Q: What does r²SCAN+U give for bismuth magnesium oxide (Bi<sub>2</sub>Mg<sub>6</sub>O<sub>9</sub>) (Aem2)?
A: The density is 5.94 g/cm^3 and the decomposition energy ΔE<sub>d</sub> (compound minus competing phases) is 49 meV atom⁻¹.

Task: estimate the DFT-r2SCAN result for Sc2Zr5GeSe14 (P-1).
Answer: mean surface energy of the equilibrium morphology 0.17 J/m2, area fraction of the dominant facet family in the Wulff shape 76 %, flatness of the crystal's equilibrium form 5.58, elongation of the Wulff shape 1.14, equilibrium morphology sphericity 0.56 and formation energy E<sub>f</sub> of 5 nm NPs -1.456 eV atom⁻¹

Q: What does DFT-r2SCAN give for ZrAsP(11-1) surface (C2/m)?
A: The WF is 4.6 eV.

Q: What does DFT-r2SCAN give for LiAlO2 (Pna21)?
A: The density is 2.72 g/cm^3, the decomposition energy ΔE<sub>d</sub> (compound minus competing phases) is 8 meV atom⁻¹ and the cohesive energy per atom is 5.67 eV atom⁻¹.
In the lab, it shows a density of 2.685 g/cm³ (β, orthorhombic).

Task: estimate the a learned potential, on a structure that the potential relaxed and DFT didn't result for Li3AlS3 (Pnma).
Answer: V<sub>MLIP</sub> (MLIP-relaxed geometry, not DFT-relaxed) 18.34 Å3/atom, E<sub>f</sub> (MLIP energy and geometry, not DFT-relaxed) -1.493 eV atom⁻¹ and MLIP energy above competing phases (MLIP-relaxed structure, no DFT relaxation) 50 meV atom⁻¹

Task: estimate the DFT-r2SCAN result for the (100) surface of L10 NiPt (P4/mmm).
Answer: WF 4.7 eV

Q: What does DFT-r2SCAN give for the (10-14) surface of TlSrO2 (R-3m) (remark: perhaps lowered by a distortion)?
A: The E<sub>surf</sub> is 0.0 J/m2.

Q: What does DFT-r2SCAN give for FeCo4Al3 (Im-3m)?
A: The bulk modulus B is 202 GPa.

Q: What does GW (G₀W₀@r²SCAN) give for ZnGa<sub>2</sub>TeS<sub>3</sub> (P1) (start: r²SCAN)?
A: The calculated E<sub>gap</sub> is 3.0 eV.

Q: What does DFT-r2SCAN give for ordered CaSn<sub>1.5</sub>Ge<sub>0.5</sub>P<sub>2</sub> (R-3m)?
A: The shear modulus μ is 28 GPa and the tensile modulus is 69 GPa.

Q: What does DFT-r2SCAN give for Ga5Al3SiO14 (Cm)?
A: The cell volume per atom is 10 Å3/atom.

Task: estimate the DFT-r2SCAN result for Cu<sub>2</sub>AsSe<sub>3</sub> (Fdd2).
Answer: cell volume per atom 22 Å3/atom